crystal	space group	case	method	remark	result
AlGa5P4As2	P3m1, No. 156	uniaxially strained by +2% along [11-20]	GFN1-xTB (tight binding)	-	lowest optical phonon at the zone centre (negative if imaginary) 33.15 cm⁻¹
Ge3Te	P4/mmm, No. 123	-	RPA@r2SCAN	-	energy of formation 0.3 eV/atom
InGeTe2	R-3m	-	optB88-vdW	-	density of states within about 0.2 eV of the Fermi level 0.462 states/eV per atom; mean Fermi velocity 6.811 10⁵ m/s
PtBaSb2	P2/m, No. 10	lattice parameters set to BaPtAs2 values	PBEsol	doubtful: two programs disagree under PBEsol	mean Fermi velocity 6.585 10⁵ m/s; Drude plasma energy (mean over directions) 3.613 eV; resistivity times mean free path, ρλ (mean over directions) 31.59 10⁻¹⁶ Ω m²
Sn2Si3C4Ge	P3m1, No. 156	uniaxially strained by -0.5% along [11-20]	PET-MAD-S 1.6 (machine-learned potential)	-	volume 14 Å³/atom
SnGe7Si4	P1, No. 1	biaxially strained by -0.8% in the (001) plane	PBEsol	without LO-TO splitting	top optical phonon 467 cm-1
HfNb2TaC4	P3m1, No. 156	-	r2SCAN	without LO-TO splitting	top optical phonon 620 cm-1
ZrSn2S2Se4	P3m1	+1.2% uniaxial strain along [0001]	HSE06+D3(BJ)	without LO-TO splitting	top optical phonon 340 cm-1
NaRuF6	R-3	+0.5% biaxial strain in the (0001) plane	PET-OMat-S (machine-learned potential)	doubtful: it relaxed to a cell whose proportions differ from the given one's by over 8%	lowest optical phonon at the zone centre (negative if imaginary) 45.63 cm⁻¹
rock-salt CsF	Fm-3m	+2.25% biaxial strain in the (001) plane, other dimensions held	r2SCAN	-	hole mass (harmonic mean over directions) 2.027 m_e; energy relative to the unstrained cell 4.032 meV/atom; mean in-plane stress, positive in tension 1.240 GPa
ZnNaCs2F6	Fm-3m, No. 225	-	r2SCAN	without LO-TO splitting	top optical phonon 408 cm-1
Cu4IrRh	P4/mmm, No. 123	-	LDA	-	density of states within about 0.2 eV of the Fermi level 0.992 states/eV per atom